First-principles data

When the Ir_V^0 defect in VIr2Co (#123) (32-atom cell) is calculated with HISS, the density of states within about 0.4 eV of the Fermi energy is 0.457 states/eV per atom. When TaNb2Mo7W (#8) is calculated with HSE06, the density of states within about 0.4 eV of the Fermi energy is 0.409 states/eV per atom. We ran PBEsol on V2MoAl (#40) and found that its density of states within about 0.4 eV of the Fermi energy is 1.150 states/eV per atom. We ran r2SCAN+D3(BJ) on the V_Sn^0 defect (site 3 of 3) in Sr2Pd3InSn4 (#115) (30-atom cell) and found that its density of states within about 0.4 eV of the Fermi energy is 0.450 states/eV per atom. When the Si_Al defect in Ag4Zn2Al (#65) (1 in 4) is calculated with HSE12s (remark: doubtful), the density of states within about 0.4 eV of the Fermi energy is 0.234 states/eV per atom. We ran r2SCAN+D3(BJ) on Pt2PdTe4Se2 (#8) and found that its density of states within about 0.4 eV of the Fermi energy is 0.338 states/eV per atom and its mixing enthalpy with respect to P-31m Pt2PdTe6 and P-31m Pt2PdSe6 is 12.07 meV/atom. We ran HISS on the Mg_In defect in Ta3In (#223) (1 in 8) and found that its density of states within about 0.4 eV of the Fermi energy is 0.917 states/eV per atom. We ran r2SCAN+rVV10 on the V_K^0 defect in K2TiRuO6 (#225) (40-atom cell) and found that its density of states within about 0.4 eV of the Fermi energy is 0.412 states/eV per atom. We ran HSE06 on Ag5Cu3 (#123) and found that its density of states within about 0.4 eV of the Fermi energy is 0.244 states/eV per atom. We ran r2SCAN+rVV10 on the O_i^0 defect in AgAl (#11) (32-atom cell) and found that its density of states within about 0.4 eV of the Fermi energy is 0.216 states/eV per atom. When the Bi_Se defect (site 2 of 3) in a sheet of NiTa2Se6 (1 in 18) is calculated with HSE06, the density of states within about 0.4 eV of the Fermi energy is 0.150 states/eV per atom. When In3B2P2As3 (#8) is calculated with LDA, the density of states within about 0.4 eV of the Fermi energy is 0.070 states/eV per atom.